Simulation summary

[DD-PBE0 on HSE06 geometries] GaAs, N interstitial, charge 0, spin 1/2, about C2v symmetry, nucleus: Ga with 4 As at 2.43 to 2.45 Å, 5.8 Å from the atom with the most spin, mean of 4 alike (remark: the isotropic part lacks core polarization): isotropic hf interaction constant a of ⁶⁹Ga = 23.5 MHz, axial hyperfine coupling constant b of ⁶⁹Ga (with A∥ = a + 2b) = 2.67 MHz
[DFT-HSE06] wurtzite GaN [P63mc], vacancy of Ga next to interstitial H, charge +1, spin 3/2, about Cs symmetry, nucleus: Ga with 4 N at 1.93 to 1.94 Å, 1.94 Å from the atom with the most spin, mean of 2 alike, the lower in isotropic coupling's size of 2 such (remark: a state with opposed spins is lower; the ground state is unsure; the isotropic part lacks core polarization): isotropic hf interaction constant a of ⁶⁹Ga = -35.1 MHz, axial hyperfine coupling constant b of ⁶⁹Ga (with A∥ = a + 2b) = -0.34 MHz
[DFT-HSE06] GaP, gallium–phosphorus divacancy, charge +1, spin 1/2, about Cs symmetry, nucleus: Ga with 4 P at 2.31 to 2.41 Å, 4.48 Å from the atom with the most spin, mean of 2 alike (remark: the isotropic part lacks core polarization): isotropic hf interaction constant a of ⁶⁹Ga = -16.5 MHz, axial hyperfine coupling constant b of ⁶⁹Ga (with A∥ = a + 2b) = -0.45 MHz
[DD-PBE0 on HSE06 geometries] InGaZnO4 [P2/m], Sn on Ga's site next to interstitial F, Ga and Zn ordered in rows, charge +1, spin 1/2, about Cs symmetry, nucleus: Ga with 4 O at 1.81 to 1.86 Å, 1.81 Å from the atom with the most spin (remark: the isotropic part lacks core polarization): isotropic hf interaction constant a of ⁶⁹Ga = -75.8 MHz, axial hyperfine coupling constant b of ⁶⁹Ga (with A∥ = a + 2b) = 1.30 MHz
[r²SCAN on HSE06 geometries] β-Ga2O3 [C2/m], Al on Ga's site next to interstitial O, charge -1, spin 1/2, on the Ga site with 6 O at a mean 2.00 Å, about C1 symmetry, nucleus: Ga with 5 O at 1.86 to 1.99 Å, 1.99 Å from the atom with the most spin (remark: this charge is never the stable one; the isotropic part lacks core polarization; in a test radical the isotropic part was over 25% off the all-electron value): isotropic hf interaction constant a of ⁶⁹Ga = -77.5 MHz, axial hyperfine coupling constant b of ⁶⁹Ga (with A∥ = a + 2b) = -1.26 MHz